Simulation summary

DFT-LDA predicts that a (10-10) film of ScAuSn (about 8 Å thick (on the ordered crystal's own axes)) has a WF of 4.81 eV.